First-principles data

Compound, Symmetry, Case, Functional, Result
Zr6CO2N3, C2/m, -, r2SCAN, volume 12.3 Å³ per atom
LiBiSeS, "R3m, No. 160", -, r2SCAN shifted to the HSE06 gap with spin–orbit coupling, calculated onset above band gap 0.12 eV; onset of direct absorption at 10 per μm 1.92 eV; direct absorption at 589 nm 18 per μm; efficiency of an ideal solar cell 0.5 μm thick by direct absorption 28.8 %
NaHfAsSe, "R3m, No. 160", -, r2SCAN, calculated least direct gap 1.56 eV; calculated band gap with spin-orbit coupling 0.58 eV
CsKFe2Cl8, C2/m, -, HSE06, calculated least direct gap 3.71 eV
Na4LiCl5, "C2/m, No. 12", -, r2SCAN, distance to the next valence band 0.00 eV
C7H14ClNS2Sn, P-1, 119Sn Mössbauer spectrum, r2SCAN+rVV10, isomer shift against CaSnO3 or SnO2 (Sn) 1.43 mm/s; quadrupole splitting (Sn) 3.25 mm/s; field gradient Vzz (Sn) -38.2 ×10²¹ V/m²; field gradient's asymmetry (Sn) 0.40
CsYCr2O8, "P-3m1, No. 164", -, r2SCAN, "electrons per atom (filled shells, Cs 5p) 6.0; band centre from the valence band top (filled shells, Cs 5p) -5.48 eV; electrons per atom (filled shells, Y 4d) 1.1; band centre from the valence band top (filled shells, Y 4d) -2.68 eV; electrons per atom (filled shells, Cr 3d) 3.9; band centre from the valence band top (filled shells, Cr 3d) -3.47 eV"
Zr2Mn3Ni, "R-3m, No. 166", -, r2SCAN, Curie temperature 695 K; mean field temperature 824 K; Curie Weiss temperature 824 K; magnon bandwidth 251 meV
Sr6Au3N, "P2_1/c, No. 14", -, r2SCAN, mean Bader charge (Sr) 1.28 e; mean Bader charge (Au) -1.88 e; mean Bader charge (N) -2.06 e
ScMg, "Pmmn, No. 59", -, r2SCAN, mean Bader charge (Sc) 0.42 e; mean Bader charge (Mg) -0.42 e
MgSnSe2, "R-3m, No. 166", -, r2SCAN, energy above hull 89 meV/atom; cohesive energy 3.38 eV/atom; density 5.16 g/cm³; formation energy with spin-orbit coupling -0.868 eV/atom
ThFeH6, R-3m, -, r2SCAN with spin–orbit coupling, valence spin splitting 0.00 meV; valence spin splitting coefficient α 0.00 eV Å; conduction spin splitting 0.00 meV; conduction spin splitting coefficient α 0.00 eV Å
K2Ca2PoO6, "C2/m, No. 12", -, r2SCAN, mean electron mass 0.90 electron masses
Pd5Ag2Zn, I4/mmm, -, r2SCAN, nearest neighbours (Pd–Ag) 2.77 Å; nearest neighbours (Pd–Pd) 2.77 Å; nearest neighbours (Pd–Zn) 2.77 Å
La2Cu3InAl4, "P-4m2, No. 115", -, r2SCAN, volume 19.8 Å³ per atom
RbPaOS2, "P2_1/m, No. 11", -, r2SCAN+rVV10, mean Bader basin volume (Rb) 27.9 Å³; mean Bader basin volume (Pa) 18.8 Å³; mean Bader basin volume (O) 19.4 Å³; mean Bader basin volume (S) 34.1 Å³
Cu3Mn3O8, P43212, -, r2SCAN+U, magnetisation 0.65 T
Ba3Pd4Bi4, Immm, -, r2SCAN+rVV10, absorption of a small sphere in water (400 to 700 nm) 21 μm²/μm³; absorption of a small sphere in water (700 to 1350 nm) 8.4 μm²/μm³
Y3Ni2Rh7, R-3m, -, r2SCAN, colour CIELAB (L*) 85; colour CIELAB (a*) 2; colour CIELAB (b*) 5; colour CIELAB (C*) 5
NiGa2Te4, "P1, No. 1", -, r2SCAN+rVV10, states at Fermi level with spin-orbit coupling 0.11 per eV per atom
Sc4ZrCo, "C2/m, No. 12", -, r2SCAN, net moment 0.02 μB per atom
ScNbRu2, "P4/mmm, No. 123", -, r2SCAN, reflectance (450 nm) 58 %; reflectance (550 nm) 59 %; reflectance (633 nm) 58 %; reflectance (650 nm) 58 %
BaTh2S5, "P2_1/c, No. 14", -, r2SCAN+rVV10, nearest neighbours (Th–S) 2.75 Å; nearest neighbours (Ba–S) 3.09 Å
CrPaO4, Pbcn, -, r2SCAN+U shifted to the HSE06 gap, onset of direct absorption at 1 per μm 4.29 eV; calculated onset above band gap 0.08 eV; onset of direct absorption at 10 per μm 4.65 eV; direct absorption at 589 nm 0.00 per μm; efficiency of an ideal solar cell 0.5 μm thick by direct absorption 0.0 %